Calculated properties

5-layer stack of WSe2 in AbA BcB CbC BcB CaC stacking, registry given bottom first, anions in caps; DFT (LDA) (remark: not checked against measurements); energy of the valence band top measured from the vacuum level above: -5.133 eV; CBM energy referenced to the top-surface vacuum level: -4.183 eV
AbA-CaC-stacked bilayer of Janus H-MoSTe (S-Mo-Te, bottom to top) on MoSe<sub>2</sub>, site order bottom to top, uppercase = anion, coherently strained layers; rev-vdW-DF2 with spin-orbit coupling (remark: not checked against measurements); zone-center VBM energy with the top-side vacuum level set to zero: -3.862 eV; layer 1 character of the valence-band maximum (bottom layer = 1): 59 %; layer 2 character of the valence-band maximum (bottom layer = 1): 41 %; E<sub>CBM</sub>(0.56 Γ→K) − E<sub>vac</sub> (top side): -3.527 eV; fraction of the CBM state localized on layer 1 from the bottom: 3 %; fraction of the CBM state localized on layer 2 from the bottom: 97 %
5-layer stack of BN in Ab Bc Ab Bc Ab stacking, registry given bottom first, anions in caps; optB86b-vdW (remark: not checked against measurements); energy of the valence band top measured from the vacuum level above: -6.006 eV; CBM energy referenced to the top-surface vacuum level: -1.696 eV
a parallel bilayer of SnS2 on H-MoTe2 in AbA BcA stacking, sites lettered from the bottom, anions in capitals, strained to a common lattice; rev-vdW-DF2 with spin-orbit coupling (remark: not checked against measurements; rough, as the gap is nearly or fully closed); K-point valence band edge referenced to the upper vacuum level: -5.403 eV; layer 1 character of the valence-band maximum (bottom layer = 1): 99 %; layer 2 character of the valence-band maximum (bottom layer = 1): 1 %; E<sub>C</sub>(M) − E<sub>vac</sub>,top: -5.257 eV; fraction of the CBM state localized on layer 1 from the bottom: 13 %; fraction of the CBM state localized on layer 2 from the bottom: 87 %
4-layer MoS<sub>2</sub> with mixed R- and H-type stacking (AbA BcB CbC BcB), registry given bottom first, anions in caps; HSE06 on r²SCAN+rVV10 geometries (remark: not checked against measurements); zone-center VBM energy with the top-side vacuum level set to zero: -5.793 eV; layer 1 character of the valence-band maximum (bottom layer = 1): 10 %; layer 2 character of the valence-band maximum (bottom layer = 1): 41 %; layer 3 character of the valence-band maximum (bottom layer = 1): 40 %; layer 4 character of the valence-band maximum (bottom layer = 1): 10 %; conduction band minimum at K relative to the top vacuum level: -4.261 eV
monolayer GaSe-type AlTe on a polar monolayer of α-In2Se3, 1×1 on 1×1 cells, the polar layer strained to fit, the polar layer's dipole away from GaSe-type AlTe, which lies on its sixfold side; r²SCAN+rVV10 (remark: not checked against measurements); valence band edge vs. the vacuum level above the top surface (at 0.27 of the way along Γ→K): -5.448 eV; layer 1 character of the valence-band maximum (bottom layer = 1): 12 %; layer 2 character of the valence-band maximum (bottom layer = 1): 88 %; zone-center conduction-band minimum (CBM) measured from the upper-surface vacuum level: -5.145 eV; fraction of the CBM state localized on layer 1 from the bottom: 80 %; fraction of the CBM state localized on layer 2 from the bottom: 20 %
monolayer WS<sub>2</sub> supported by a polar CuInP<sub>2</sub>Se<sub>6</sub> monolayer, (2×2)/(1×1) heterostructure, polar layer lattice-matched by strain and polarized away from the WS<sub>2</sub> on its Cu-free face; optB86b-vdW (remark: not checked against measurements); energy of the valence band top measured from the vacuum level above: -5.756 eV; CBM energy referenced to the top-surface vacuum level: -4.721 eV
antiparallel bilayer of WSi2N4 in AbBcBbA BaAcAaB stacking, registry given bottom first, anions in caps; optB86b-vdW (remark: not checked against measurements); energy of the valence band top measured from the vacuum level above: -5.266 eV; CBM energy referenced to the top-surface vacuum level: -3.233 eV
a stack of MoSe2, MoSe2 and WSe2 (bottom to top) in AbA CaC AcA stacking, sites lettered from the bottom, anions in capitals, strained to a common lattice; r²SCAN+rVV10 (remark: not checked against measurements); zone-center VBM energy with the top-side vacuum level set to zero: -5.210 eV; layer 1 character of the valence-band maximum (bottom layer = 1): 18 %; layer 2 character of the valence-band maximum (bottom layer = 1): 54 %; layer 3 character of the valence-band maximum (bottom layer = 1): 28 %; E<sub>CBM</sub>(0.56 Γ→K) − E<sub>vac</sub> (top side): -3.989 eV; fraction of the CBM state localized on layer 1 from the bottom: 28 %
monolayer GaS supported by a polar CuInP<sub>2</sub>S<sub>6</sub> monolayer, GaS(√3×√3)/polar layer(1×1), interlayer twist 30°, polar layer strained to commensurability, its Cu-free face at the interface, its dipole away from the interface; optB86b-vdW (remark: not checked against measurements); energy of the valence band top measured from the vacuum level above: -6.328 eV; CBM energy referenced to the top-surface vacuum level: -5.023 eV
antiparallel bilayer HfSe<sub>2</sub> with AbC AcB stacking, registry given bottom first, anions in caps; DFT (LDA) (remark: not checked against measurements); energy of the valence band top measured from the vacuum level above: -5.451 eV; CBM energy referenced to the top-surface vacuum level: -5.278 eV
antiparallel bilayer of InSe in AbbA BaaB stacking, registry given bottom first, anions in caps; DFT (LDA) (remark: not checked against measurements); energy of the valence band top measured from the vacuum level above: -5.825 eV; CBM energy referenced to the top-surface vacuum level: -4.722 eV
4-layer stack of H-MoTe2 in AbA CaC AcA CbC stacking, registry given bottom first, anions in caps; r²SCAN+rVV10 (remark: not checked against measurements); zone-center VBM energy with the top-side vacuum level set to zero: -5.033 eV; layer 1 character of the valence-band maximum (bottom layer = 1): 10 %; layer 2 character of the valence-band maximum (bottom layer = 1): 40 %; layer 3 character of the valence-band maximum (bottom layer = 1): 40 %; layer 4 character of the valence-band maximum (bottom layer = 1): 10 %; E<sub>CBM</sub>(0.60 Γ→K) − E<sub>vac</sub> (top side): -4.027 eV
single-layer SnSe with the SnS-type structure, under -2% uniaxial strain along the zigzag direction, armchair lattice constant fixed, relaxed from a polar initial structure; DFT (LDA) (remark: not checked against measurements; it has no polar well); energy of the valence band top measured from the vacuum level above: -4.110 eV; CBM energy referenced to the top-surface vacuum level: -3.696 eV
stack of α-In2Se3-type Ga2Se3 (fourfold side down), α-In2Se3-type Ga2Se3 (fourfold side down) and α-In2Se3-type Ga2Se3 (fourfold side up) (bottom to top) in AbBcA BaAcB AcBbA stacking, registry given bottom first, anions in caps; r²SCAN+rVV10 (remark: not checked against measurements); VBM energy at 0.32 of the Γ→M path referenced to the vacuum level above: -5.064 eV; layer 1 character of the valence-band maximum (bottom layer = 1): 0.00 %; layer 2 character of the valence-band maximum (bottom layer = 1): 50 %; layer 3 character of the valence-band maximum (bottom layer = 1): 50 %; E<sub>C</sub>(M) − E<sub>vac</sub>,top: -4.786 eV; fraction of the CBM state localized on layer 1 from the bottom: 96 %
monolayer MoS2 on a polar monolayer of α-In2Se3-type Al2Se3, 2×2 on √3×√3 cells, rotated by 30°, the polar layer strained to fit, the polar layer's dipole away from MoS2, which lies on its sixfold side; rev-vdW-DF2 with spin-orbit coupling (remark: not checked against measurements); valence band maximum relative to the vacuum above (at K in the supercell's folded zone): -6.094 eV; layer 1 character of the valence-band maximum (bottom layer = 1): 0.00 %; layer 2 character of the valence-band maximum (bottom layer = 1): 100 %; conduction band minimum relative to the vacuum above (at M in the supercell's folded zone): -5.014 eV; fraction of the CBM state localized on layer 1 from the bottom: 97 %; fraction of the CBM state localized on layer 2 from the bottom: 3 %
3-layer WS<sub>2</sub> with mixed 3R/2H stacking (AbA BcB CbC), registry given bottom first, anions in caps; rev-vdW-DF2 (remark: not checked against measurements); energy of the valence band top measured from the vacuum level above: -5.447 eV; CBM energy referenced to the top-surface vacuum level: -4.243 eV
monolayer WS<sub>2</sub> supported by a polar CuBiP<sub>2</sub>S<sub>6</sub> monolayer, (2×2)/(1×1) heterostructure, polar layer lattice-matched by strain and polarized away from the WS<sub>2</sub> on its Cu-free face; r²SCAN+rVV10 (remark: not checked against measurements); valence band maximum relative to the vacuum above (at Γ in the supercell's folded zone): -5.875 eV; layer 1 character of the valence-band maximum (bottom layer = 1): 6 %; layer 2 character of the valence-band maximum (bottom layer = 1): 94 %; conduction band minimum relative to the vacuum above (at K in the supercell's folded zone): -4.167 eV; fraction of the CBM state localized on layer 1 from the bottom: 89 %; fraction of the CBM state localized on layer 2 from the bottom: 11 %
an SnS-type monolayer of SnS, at +4% strain along the zigzag axis with the other axis held, relaxed from a polar start; PBEsol with spin-orbit coupling (remark: not checked against measurements; the polar form is unstable; another form is lower than the polar one); valence band edge vs. the vacuum level above the top surface (at 0.80 of the way along Γ→Y): -4.598 eV; conduction band minimum relative to the vacuum above (at 0.80 of the way from Γ to X): -3.541 eV
bilayer of WSSe (S-W-Se from the bottom) on WSSe (Se-W-S from the bottom) in AbA BaB stacking, registry given bottom first, anions in caps; HSE06 on r²SCAN+rVV10 geometries (remark: not checked against measurements); zone-center VBM energy with the top-side vacuum level set to zero: -4.972 eV; layer 1 character of the valence-band maximum (bottom layer = 1): 50 %; layer 2 character of the valence-band maximum (bottom layer = 1): 50 %; conduction band minimum at K relative to the top vacuum level: -3.263 eV; fraction of the CBM state localized on layer 1 from the bottom: 50 %; fraction of the CBM state localized on layer 2 from the bottom: 50 %
MoSSe/WSe<sub>2</sub> heterobilayer with AbA BaB stacking (MoSSe on top, S-Mo-Se from bottom to top), site order bottom to top, uppercase = anion, coherently strained layers; r²SCAN+rVV10 (remark: not checked against measurements); K-point valence band edge referenced to the upper vacuum level: -4.689 eV; layer 1 character of the valence-band maximum (bottom layer = 1): 100 %; layer 2 character of the valence-band maximum (bottom layer = 1): 0.00 %; conduction band minimum at K relative to the top vacuum level: -3.999 eV; fraction of the CBM state localized on layer 1 from the bottom: 0.00 %; fraction of the CBM state localized on layer 2 from the bottom: 100 %
an α-In2Se3-type monolayer of In2Se3, at +2% biaxial strain, relaxed from a polar start, fourfold metal below and sixfold above; DFT (PBEsol) (remark: not checked against measurements); energy of the valence band top measured from the vacuum level above: -6.439 eV; CBM energy referenced to the top-surface vacuum level: -5.713 eV
untwisted (0°) bilayer of HfS<sub>2</sub> atop GaS with the bottom-to-top stacking sequence AbbA CaB, site order bottom to top, uppercase = anion, coherently strained layers; rev-vdW-DF2 (remark: not checked against measurements); energy of the valence band top measured from the vacuum level above: -6.280 eV; CBM energy referenced to the top-surface vacuum level: -5.361 eV
a parallel bilayer of MoSe2 in AbA BcB stacking, under a vertical pressure of 2 GPa, sites lettered from the bottom, anions in capitals; rev-vdW-DF2 with spin-orbit coupling (remark: not checked against measurements); zone-center VBM energy with the top-side vacuum level set to zero: -5.208 eV; layer 1 character of the valence-band maximum (bottom layer = 1): 46 %; layer 2 character of the valence-band maximum (bottom layer = 1): 54 %; E<sub>CBM</sub>(0.56 Γ→K) − E<sub>vac</sub> (top side): -4.225 eV; fraction of the CBM state localized on layer 1 from the bottom: 61 %; fraction of the CBM state localized on layer 2 from the bottom: 39 %